Within LDA+U, MgCdPb2O4 in P4mm is found to have a computed band gap of 1.02 eV.